Computed values

We ran r2SCAN on TaRh (space group Pmma) and found that its formation enthalpy is -0.49 eV atom⁻¹.